Calculated properties

- LaTi2SbO6 (Cm): SevenNet-l3i5 (machine-learned potential) lowest Γ-point phonon frequency excluding acoustic modes (imaginary reported as negative) 53.13 cm^-1
- In4Se3S (P3m1): LDA lowest Γ-point phonon frequency excluding acoustic modes (imaginary reported as negative) 17.47 cm^-1
- cubic GeTiO₃: PBEsol lowest Γ-point phonon frequency excluding acoustic modes (imaginary reported as negative) -242.4 cm^-1
- O1-nickel dioxide, (0001) biaxial strain, ε = -1.5%: PBE+D3(BJ) lowest Γ-point phonon frequency excluding acoustic modes (imaginary reported as negative) 490.1 cm^-1
- rhombohedral Li₂SnMoO₆ (No. 148), (0001) biaxial strain, ε = -1.5%: LDA lowest Γ-point phonon frequency excluding acoustic modes (imaginary reported as negative) 175.8 cm^-1
- orthorhombic indium(I) bromide (No. 63), [100] axis strained by +2%, remaining dimensions unchanged: LDA lowest Γ-point phonon frequency excluding acoustic modes (imaginary reported as negative) 22.13 cm^-1
- HfMoN2 (P-6m2): PBE lowest Γ-point phonon frequency excluding acoustic modes (imaginary reported as negative) 108.7 cm^-1
- tetragonal ScSnSe₂I (No. 119): LDA lowest Γ-point phonon frequency excluding acoustic modes (imaginary reported as negative) 19.00 cm^-1
- HfTiN2 (P4/mmm): PET-MAD-S 1.6 (machine-learned potential) lowest Γ-point phonon frequency excluding acoustic modes (imaginary reported as negative) 164.9 cm^-1
- Sc3InN4 (Pm-3m): PBE lowest Γ-point phonon frequency excluding acoustic modes (imaginary reported as negative) 156.5 cm^-1, linear birefringence (e-ray index minus o-ray index) 0.000
- trigonal CdTiNSb (No. 156): PBE lowest Γ-point phonon frequency excluding acoustic modes (imaginary reported as negative) 68.55 cm^-1
- LuAl3O6 (R3), on the lattice of GaAl3O6: PBE lowest Γ-point phonon frequency excluding acoustic modes (imaginary reported as negative) 160.2 cm^-1
- tetragonal LaB₁₂Si (No. 123): SevenNet-l3i5 (machine-learned potential) lowest Γ-point phonon frequency excluding acoustic modes (imaginary reported as negative) -242.2 cm^-1
- tetragonal In₂BP₂As (No. 119): MACE-MPA-0 (machine-learned potential) lowest Γ-point phonon frequency excluding acoustic modes (imaginary reported as negative) 40.18 cm^-1
- molybdenum disulfide, nanosheet, under an in-plane biaxial strain of +4.5%: REBO (force field) lowest Γ-point phonon frequency excluding acoustic modes (imaginary reported as negative) 276.8 cm^-1
- rhombohedral Ti₃TaCo₈ (No. 160): SevenNet-l3i5 (machine-learned potential) lowest Γ-point phonon frequency excluding acoustic modes (imaginary reported as negative) 52.66 cm^-1
- 2H-CuAlO2 (P63/mmc): PET-OMAD-S (machine-learned potential) lowest Γ-point phonon frequency excluding acoustic modes (imaginary reported as negative) 68.76 cm^-1
- Fe2PtNi (Pmmm): MACE-MPA-0 (machine-learned potential) lowest Γ-point phonon frequency excluding acoustic modes (imaginary reported as negative) 118.1 cm^-1
- orthorhombic TlAlPAs (No. 25), cell parameters taken from InAlPAs: PBEsol lowest Γ-point phonon frequency excluding acoustic modes (imaginary reported as negative) 54.20 cm^-1
- Ga4PSb3 (P-4m2): SevenNet-0+D3(BJ) (machine-learned potential) lowest Γ-point phonon frequency excluding acoustic modes (imaginary reported as negative) 41.82 cm^-1
- hexagonal Ti₄InAlP₂ (No. 187): MACE-MPA-0 (machine-learned potential) lowest Γ-point phonon frequency excluding acoustic modes (imaginary reported as negative) 80.75 cm^-1
- tetragonal ThGeTe (No. 139): r2SCAN lowest Γ-point phonon frequency excluding acoustic modes (imaginary reported as negative) -113.2 cm^-1
- trigonal sulfur (No. 152), P = 1.5 GPa: PBE+D3(BJ) lowest Γ-point phonon frequency excluding acoustic modes (imaginary reported as negative) 168.2 cm^-1
- tetragonal Sr₄As₂O (No. 139): r2SCAN lowest Γ-point phonon frequency excluding acoustic modes (imaginary reported as negative) 53.82 cm^-1